* Al3Ge2Y2 (space group C2/m, monoclinic): r²SCAN elastic stiffness C44 80.4 GPa, elastic stiffness C55 58.7 GPa, elastic stiffness C66 59.9 GPa, elastic stiffness C15 2.7 GPa, elastic stiffness C25 3.9 GPa, elastic stiffness C35 1.3 GPa
* GaMn3V4 (space group Pmmm, orthorhombic): r²SCAN elastic stiffness C11 161 GPa, elastic stiffness C12 63.5 GPa, elastic stiffness C13 48.9 GPa, elastic stiffness C22 222 GPa, elastic stiffness C23 22.8 GPa, elastic stiffness C33 220 GPa
* TaMnRhPt (space group Pmmm): r²SCAN elastic stiffness C11 306 GPa, elastic stiffness C12 183 GPa, elastic stiffness C13 169 GPa, elastic stiffness C22 389 GPa, elastic stiffness C23 172 GPa, elastic stiffness C33 314 GPa
* Cu3Er2S5Tl (space group Cmcm, orthorhombic): r²SCAN elastic stiffness C11 137 GPa, elastic stiffness C12 51.1 GPa, elastic stiffness C13 23.1 GPa, elastic stiffness C22 110 GPa, elastic stiffness C23 35.4 GPa, elastic stiffness C33 123 GPa
* Li2SnS3 (space group C2/c): r²SCAN elastic stiffness C46 3.8 GPa
* Ca2InO5Sc (space group Cmc21, orthorhombic): r²SCAN elastic stiffness C44 35.9 GPa, elastic stiffness C55 18.6 GPa, elastic stiffness C66 56.3 GPa
* C6H8N10S2Zn (space group P-1, triclinic): r2SCAN+rVV10 elastic stiffness C24 -2.5 GPa, elastic stiffness C25 0.7 GPa, elastic stiffness C26 -3.4 GPa, elastic stiffness C34 5.2 GPa, elastic stiffness C35 1.3 GPa, elastic stiffness C36 1.6 GPa
* CuGa2Zn (space group P21/m, monoclinic): r²SCAN elastic stiffness C11 110 GPa, elastic stiffness C12 81.4 GPa, elastic stiffness C13 62.3 GPa, elastic stiffness C22 123 GPa, elastic stiffness C23 53.3 GPa, elastic stiffness C33 175 GPa
* As3Pt4Sr2 (space group I-4m2, tetragonal): r²SCAN elastic stiffness C11 159 GPa, elastic stiffness C12 74.5 GPa, elastic stiffness C13 88.0 GPa, elastic stiffness C33 186 GPa, elastic stiffness C44 36.5 GPa, elastic stiffness C66 4.4 GPa
* Sr3ZnBi (space group C2/m): r2SCAN+rVV10 elastic stiffness C46 -3.9 GPa
* C8H4Cu3N7 (space group C2/c, monoclinic): r2SCAN+rVV10 elastic stiffness C46 6.3 GPa
* Ca8La (space group I4/mmm): r²SCAN elastic stiffness C11 41.2 GPa, elastic stiffness C12 -1.3 GPa, elastic stiffness C13 15.4 GPa, elastic stiffness C33 26.6 GPa, elastic stiffness C44 16.6 GPa, elastic stiffness C66 2.5 GPa
* C16H28N2O5 (space group P1): r2SCAN+rVV10 elastic stiffness C45 2.0 GPa, elastic stiffness C46 0.1 GPa, elastic stiffness C56 -2.3 GPa
* antimony (Sb) (space group Pmma, orthorhombic): r2SCAN+rVV10 elastic stiffness C44 8.7 GPa, elastic stiffness C55 45.4 GPa, elastic stiffness C66 10.7 GPa
* Ca8GaZn2 (space group C2/m, monoclinic): r²SCAN elastic stiffness C44 18.3 GPa, elastic stiffness C55 8.8 GPa, elastic stiffness C66 14.5 GPa, elastic stiffness C15 -5.1 GPa, elastic stiffness C25 -0.8 GPa, elastic stiffness C35 0.5 GPa
* Ba2CuAsP (space group Pmmn): r2SCAN+rVV10 (remark: elastically unstable) elastic stiffness C44 25.2 GPa, elastic stiffness C55 -2.9 GPa, elastic stiffness C66 23.2 GPa
* GaMoF6 (space group R-3): r2SCAN+U elastic stiffness C11 67.6 GPa, elastic stiffness C12 -7.3 GPa, elastic stiffness C13 33.1 GPa, elastic stiffness C33 94.6 GPa, elastic stiffness C44 58.5 GPa, elastic stiffness C14 -28.5 GPa
* LiPdScSn (space group F-43m, cubic): r²SCAN elastic stiffness C11 140 GPa, elastic stiffness C12 79.5 GPa, elastic stiffness C44 83.7 GPa
* Ir3La2RhSi4 (space group P-4m2, tetragonal): r²SCAN elastic stiffness C11 246 GPa, elastic stiffness C12 140 GPa, elastic stiffness C13 128 GPa, elastic stiffness C33 253 GPa, elastic stiffness C44 80.4 GPa, elastic stiffness C66 58.8 GPa
* MgNiSrZn2 (space group Imm2, orthorhombic): r²SCAN elastic stiffness C11 65.8 GPa, elastic stiffness C12 35.8 GPa, elastic stiffness C13 43.6 GPa, elastic stiffness C22 77.0 GPa, elastic stiffness C23 44.8 GPa, elastic stiffness C33 74.7 GPa
* RuTe4W2 (space group P1, triclinic): r2SCAN+rVV10 elastic stiffness C45 1.0 GPa, elastic stiffness C46 1.2 GPa, elastic stiffness C56 0.1 GPa
* YScIn2Te4 (space group P2/m): r2SCAN+rVV10 elastic stiffness C44 32.1 GPa, elastic stiffness C55 31.7 GPa, elastic stiffness C66 24.3 GPa, elastic stiffness C15 -13.3 GPa, elastic stiffness C25 13.5 GPa, elastic stiffness C35 0.0 GPa
* Pd2AuF6 (space group C2/m): r2SCAN+rVV10 elastic stiffness C11 64.0 GPa, elastic stiffness C12 16.6 GPa, elastic stiffness C13 23.8 GPa, elastic stiffness C22 48.9 GPa, elastic stiffness C23 33.5 GPa, elastic stiffness C33 34.6 GPa
* Ag6Zn5Al (space group Cmmm): r²SCAN elastic stiffness C44 67.2 GPa, elastic stiffness C55 67.6 GPa, elastic stiffness C66 9.5 GPa